| formula | symmetry | system | functional | result | measured |
|---|---|---|---|---|---|
| YSc2In3N6 | P3m1 | - | PBEsol | a 3.293 angstrom; unit-cell parameter c 15.83 angstrom | - |
| anti-La2O3-type Mg3Sb2 | - | - | r²SCAN | a 4.570 angstrom; unit-cell parameter c 7.236 angstrom | a = 4.582, c = 7.244 Å (hexagonal) |
| Cd4Hg2S3Se3 | P3m1 | substitutional Ga on the Hg site (Ga_{Hg}) (next to 4 S), 25% Ga doping | PBE | a 4.310 angstrom; unit-cell parameter c 20.89 angstrom; mean dopant–neighbour distance over the 4 closest atoms 2.507 angstrom; per-atom volume change ΔV/V_0 -0.842 % | - |
| Sb6SeTe8 | Cm | As substituting for Te (site 5 of 5), 4.17% As | r2SCAN+D3(BJ) | a 7.343 angstrom; unit-cell parameter b 12.63 angstrom; unit-cell parameter c 10.51 angstrom; mean dopant–neighbour distance over the 6 closest atoms 2.964 angstrom; per-atom volume change ΔV/V_0 -1.681 % | - |
| InSb3Te6 | - | freestanding sheet | PBEsol | a 4.232 angstrom; unit-cell parameter b 7.264 angstrom; thickness d from the bottommost to the topmost atom 7.280 angstrom | - |
| TaMoS4 | P-6m2 | substitutional N on the S site (N_{S}) (next to 3 Ta), 1 out of 16 | PBE+D3(BJ) | a 3.211 angstrom; unit-cell parameter c 12.03 angstrom; mean dopant–neighbour distance over the 3 closest atoms 2.018 angstrom; per-atom volume change ΔV/V_0 -0.824 % | - |
| zinc-blende cadmium(II) telluride | - | - | PBEsol | a 6.490 angstrom; density ρ 5.833 g/cc; mean NN distance 2.810 angstrom; smallest interatomic separation 2.810 angstrom | a = 6.48 Å (zincblende, 300 K), density 5.854 g/cm³ (given as specific gravity) |
| SnCdSSe | R3m | - | rev-vdW-DF2 | a 4.112 angstrom; unit-cell parameter c 23.81 angstrom; density ρ 4.890 g/cc; mean NN distance 2.620 angstrom; mean layer spacing 7.935 angstrom | - |
| RuWO5 | Amm2 | - | PBEsol | a 3.737 angstrom; unit-cell parameter b 3.899 angstrom; unit-cell parameter c 12.30 angstrom | - |
| MoSTe | P3m1 | - | rVV10 | a 3.401 angstrom; unit-cell parameter c 26.63 angstrom | - |
| HfPtSeSTe2 | - | freestanding sheet | PBE | a 3.809 angstrom; unit-cell parameter b 6.345 angstrom; mean NN distance 2.586 angstrom; thickness d from the bottommost to the topmost atom 3.460 angstrom; average nearest-neighbor distance around S (CN = 3) 2.521 angstrom; average nearest-neighbor distance around Se (CN = 3) 2.630 angstrom | - |
| CoNiO3 | R-3 | - | PBEsol | a 4.782 angstrom; unit-cell parameter c 13.00 angstrom | - |
| 3C-carborundum | F-43m | substitutional P on the Si site (P_{Si}), 1 out of 27 | PBE | a 4.372 angstrom; mean dopant–neighbour distance over the 4 closest atoms 1.835 angstrom; per-atom volume change ΔV/V_0 -0.515 % | - |
| Bi3Te2Se | P3m1 | - | PBE+D3(BJ) | a 4.351 angstrom; unit-cell parameter c 23.33 angstrom | - |
| rammelsbergite (nickel diarsenide) | - | substitutional Mn on the Ni site (Mn_{Ni}), 12.5% Mn doping | LDA | a 4.814 angstrom; unit-cell parameter b 5.745 angstrom; unit-cell parameter c 3.363 angstrom; mean dopant–neighbour distance over the 6 closest atoms 2.317 angstrom; per-atom volume change ΔV/V_0 -0.497 % | - |
| Ge4Si | C2/m | substitutional As on the Si site (As_{Si}), 16.7% As doping | r²SCAN | a 13.23 angstrom; unit-cell parameter b 4.000 angstrom; unit-cell parameter c 9.768 angstrom; mean dopant–neighbour distance over the 4 closest atoms 2.502 angstrom; per-atom volume change ΔV/V_0 1.277 % | - |
| In2Ga4AsSb5 | Pm | - | PBEsol | a 7.557 angstrom; unit-cell parameter b 4.367 angstrom; unit-cell parameter c 10.73 angstrom | - |
| Ge2SiC | P3m1 | Al substituting for Ge (3-fold site), 1 in 18 | PBEsol | a 3.513 angstrom; unit-cell parameter c 6.007 angstrom; mean dopant–neighbour distance over the 3 closest atoms 2.132 angstrom; per-atom volume change ΔV/V_0 -0.718 % | - |
| InGa2P3 | P3m1 | substitutional Cd on the Ga site (Cd_{Ga}) (site 1 of 2), 1 out of 8 | r²SCAN | a 3.972 angstrom; unit-cell parameter c 9.822 angstrom; mean dopant–neighbour distance over the 4 closest atoms 2.529 angstrom; per-atom volume change ΔV/V_0 1.696 % | - |
| Ti2CN | R-3m | - | PBE | a 3.031 angstrom; unit-cell parameter c 14.88 angstrom | - |
| LaSi2NbO8 | I-4m2 | - | r²SCAN | a 6.889 angstrom; unit-cell parameter c 5.997 angstrom; density ρ 4.854 g/cc; mean NN distance 1.740 angstrom; average nearest-neighbor distance around Si (CN = 4) 1.640 angstrom | - |
| InPS4 | I-4 | substitutional Sn on the P site (Sn_{P}), 1 out of 5 | LDA | a 5.436 angstrom; unit-cell parameter c 9.321 angstrom; mean dopant–neighbour distance over the 4 closest atoms 2.385 angstrom; per-atom volume change ΔV/V_0 1.612 % | - |
| MgZnO2 | Cmmm | - | PBE | a 7.881 angstrom; unit-cell parameter b 7.887 angstrom; unit-cell parameter c 3.302 angstrom; density ρ 3.937 g/cc; mean NN distance 1.971 angstrom; average nearest-neighbor distance around Mg (CN = 4) 1.987 angstrom | - |
| LiCd | R-3m | substitutional In on the Cd site (In_{Cd}), 12.5% In doping | PBEsol | a 3.028 angstrom; unit-cell parameter c 14.36 angstrom; mean dopant–neighbour distance over the 12 closest atoms 3.000 angstrom; per-atom volume change ΔV/V_0 1.788 % | - |
| beta-tritin tetranitride | P6_3/m | - | PBE | a 8.941 angstrom; unit-cell parameter c 3.471 angstrom; density ρ 5.696 g/cc; mean NN distance 2.052 angstrom; smallest interatomic separation 2.049 angstrom | Sn3N4 (γ, spinel, Fd-3m): density 7.42 g/cm³ |
| FeNi4 | C2/m | substitutional Ag on the Ni site (Ag_{Ni}), 1 out of 24 | PBE | a 7.968 angstrom; unit-cell parameter b 3.564 angstrom; unit-cell parameter c 5.633 angstrom; mean dopant–neighbour distance over the 12 closest atoms 2.592 angstrom; per-atom volume change ΔV/V_0 2.106 % | - |
| ringwoodite (dimagnesium silicate) | - | substitutional Sn on the Si site (Sn_{Si}), 1 out of 8 | PBE | a 8.219 angstrom; mean dopant–neighbour distance over the 4 closest atoms 1.972 angstrom; per-atom volume change ΔV/V_0 2.594 % | - |
| In2PSb | P3m1 | - | PBE | a 4.436 angstrom; unit-cell parameter c 7.323 angstrom; density ρ 5.088 g/cc; mean NN distance 2.659 angstrom; smallest interatomic separation 2.586 angstrom | - |
| Li2AgSn | Fm-3m | substitutional Cd on the Sn site (Cd_{Sn}), 1 out of 8 | LDA | a 6.305 angstrom; mean dopant–neighbour distance over the 8 closest atoms 2.726 angstrom; per-atom volume change ΔV/V_0 -0.330 % | - |
| ZrTiC2 | R-3m | substitutional Hf on the Ti site (Hf_{Ti}), 1 out of 7 | PBEsol | a 3.196 angstrom; unit-cell parameter c 15.59 angstrom; mean dopant–neighbour distance over the 6 closest atoms 2.258 angstrom; per-atom volume change ΔV/V_0 1.617 % | - |
| In3GaO6 | R3 | - | PBE | a 5.441 angstrom; unit-cell parameter c 14.41 angstrom | - |
| CaCdS2O8 | Amm2 | - | PBEsol | a 6.937 angstrom; unit-cell parameter b 6.911 angstrom; unit-cell parameter c 6.210 angstrom; density ρ 3.844 g/cc; mean NN distance 1.624 angstrom; smallest interatomic separation 1.484 angstrom | - |